DFT results

reaction MoCp2Cl2* → MoCpCl2* + (Cp)* on Mo(110) precovered with 9.1 NH per nm², in-plane cell area 1.75 nm² by optB88-vdW//rev-vdW-DF2 (remark: the same calculation in rev-vdW-DF2 missed its lab check on clean surfaces' barriers; the layer has a lower arrangement that the search missed; the layer rearranges into a higher form than its reference, and a lower one may exist; any barrier to entering the layer is left out; only an estimate, as no saddle converged) -> apparent activation energy relative to the gas-phase reactant -0.77 eV
elementary step CH3OH(ad) → CH3O(ad) + H(ad) on acac-modified Ir(211) (ligand density 1.6 nm⁻²), 1.82 nm² cell, acac: acetylacetonate by RPBE//rev-vdW-DF2 (remark: the layer has a lower arrangement that the search missed; the barrier may be too high, as the path starts above the reactants' lowest state; the search may have missed a lower arrangement of the layer; any barrier to entering the layer is left out) -> apparent activation energy relative to the gas-phase reactant 0.34 eV
surface reaction CH3CH(CH3)OH_ads → CH3C(CH3)OH_ads + H_ads on Ru(0001) with 2.9 × 10¹⁴ cm⁻² of preadsorbed CH2CHCH2, in-plane cell area 1.02 nm² by r²SCAN+rVV10//rev-vdW-DF2 (remark: the same calculation in rev-vdW-DF2 missed its lab check on clean surfaces' barriers; any barrier to entering the layer is left out) -> apparent activation energy relative to the gas-phase reactant 0.11 eV
the reaction Mo(C6H6)2* → Mo(C6H6)* + C6H6* on Si-terminated tetragonal MoSi2(112) precovered with 6.1 Cl per nm², 1.65 nm² cell by optB88-vdW//rev-vdW-DF2 (remark: the same calculation in rev-vdW-DF2 missed its lab check on clean surfaces' barriers; the barrier may be too high, as the path starts above the reactants' lowest state; the surface itself rearranges; the layer rearranges into a higher form than its reference, and a lower one may exist; the search may have missed a lower arrangement of the layer; may include a further rebuilding of the surface; only an estimate, as no saddle converged) -> apparent activation energy relative to the gas-phase reactant 0.99 eV
reaction Rh(CH2CHCHCH2)(Cp)* → Rh(Cp)* + CH2CHCHCH2* on Rh(111) precovered with 5.7 NH per nm², in-plane cell area 1.57 nm² by rev-vdW-DF2 (remark: this method missed its lab check on clean surfaces' barriers; the barrier may be too high, as the path starts above the reactants' lowest state; the saddle has no imaginary mode on a rigid slab; DFT didn't follow the whole path) -> apparent activation energy relative to the gas-phase reactant -0.10 eV
chlorine transfer to the surface (SiH3Cl* → SiH3* + Cl*) on tetragonal WSi2(112) with Si termination and an initial Cl adatom density of 8.0 nm⁻², in-plane cell area 1.24 nm² by RPBE//rev-vdW-DF2 (remark: the layer has a lower arrangement that the search missed; the surface itself rearranges; may include a further rebuilding of the surface) -> apparent activation energy relative to the gas-phase reactant 3.51 eV, transition-state destabilisation relative to the clean surface, both energies referenced to the gas (positive = less stable) 2.91 eV
the reaction Al(N(CH3)2)3* → Al(N(CH3)2)2* + N(CH3)2* on Al/Ni-terminated NiAl(110) precovered with 3.0 (EtCp) per nm², 1.64 nm² cell by rev-vdW-DF2 (remark: this method missed its lab check on clean surfaces' barriers; the layer rearranges into a higher form than its reference, and a lower one may exist) -> apparent activation energy relative to the gas-phase reactant 1.20 eV
dissociative step Si2Cl6* → 2 SiCl3* on the Si-terminated Mo3Si(110) slab precovered to 17.7 Mo nm⁻², in-plane cell area 1.35 nm² by RPBE//rev-vdW-DF2 (remark: only an estimate, as no saddle converged; a reactant or product has no intact minimum) -> apparent activation energy relative to the gas-phase reactant -0.09 eV
reaction Cu(Me-amd)* → Cu* + Me-amd* on Al-terminated θ-CuAl2(001) precovered with 2.2 Me-amd per nm², 1.83 nm² cell, Me-amd: N,N'-dimethylacetamidinate by optB88-vdW//rev-vdW-DF2 (remark: the same calculation in rev-vdW-DF2 missed its lab check on clean surfaces' barriers; the layer has a lower arrangement that the search missed; the saddle has no imaginary mode on a rigid slab; the surface itself rearranges; any barrier to entering the layer is left out) -> apparent activation energy relative to the gas-phase reactant -4.39 eV
reaction Ti(CH3)Cl3* → TiCl3* + CH3* on Si-terminated C54-TiSi2(111) precovered with 8.8 CH3 per nm², in-plane cell area 1.36 nm² by r²SCAN+rVV10//rev-vdW-DF2 (remark: the same calculation in rev-vdW-DF2 missed its lab check on clean surfaces' barriers; the surface itself rearranges; the layer rearranges into a higher form than its reference, and a lower one may exist; may include a further rebuilding of the surface; only an estimate, as no saddle converged) -> apparent activation energy relative to the gas-phase reactant 1.69 eV
step SiCl2F2* → SiCl2F* + F* on F-precovered CsCl-type RuSi(110) (Ru/Si termination, 12.3 F nm⁻²), in-plane cell area 0.97 nm² by r²SCAN+rVV10//rev-vdW-DF2 (remark: the same calculation in rev-vdW-DF2 missed its lab check on clean surfaces' barriers; the layer has a lower arrangement that the search missed; the surface itself rearranges; counts from the reactant's rearranged layer; may include a further rebuilding of the surface; only an estimate, as no saddle converged) -> apparent activation energy relative to the gas-phase reactant 1.63 eV, transition-state destabilisation relative to the clean surface, both energies referenced to the gas (positive = less stable) 1.10 eV